According to harmonic transition-state theory on r²SCAN+rVV10//rev-vdW-DF2, the reaction CH3C(C)O* → CH3CC* + O* on Si-terminated MnP-type RhSi(011) (axes b < a < c) precovered with 15.2 Si per nm² (1.58 nm² cell) (remark: the same calculation in rev-vdW-DF2 missed its lab check on clean surfaces' barriers; the surface itself rearranges; the barrier may be too high, as the path starts above the reactants' lowest state) has a decadic logarithm of the forward rate coefficient in s⁻¹ at 200 °C of 1.0, a decadic logarithm of the forward rate coefficient in s⁻¹ at 300 °C of 3.0 and a decadic logarithm of the forward rate coefficient in s⁻¹ at 400 °C of 4.4.

According to PBEsol, perovskite-phase SrTiO₃ with Ba occupying 4 of the Sr sites in 8 formula units (one quasi-random cell, (111) film at -2% biaxial strain, space group Cc, pseudocubic axes a ≤ b ≤ c) (remark: the same calculation in r2SCAN+rVV10 missed its lab check; functionals disagree on whether it's polar; for one orientation of the dopants; the cell is polar, so this may be a frozen ferroelectric's response; r2SCAN+rVV10 missed a lab check of how strain shifts anatase's soft mode; omits the quantum motion that keeps real SrTiO3 non-polar) has an a-axis soft-mode frequency of 135 cm⁻¹, a b-axis soft-mode frequency of 135 cm⁻¹, a soft TO mode frequency for E ∥ c of 92 cm⁻¹, a soft-mode dielectric strength normalised to the sum over all polar phonons (E ∥ a) of 0.14, a relative contribution of the soft mode to the lattice dielectric constant along b of 0.14 and a relative contribution of the soft mode to the lattice dielectric constant along c of 0.11.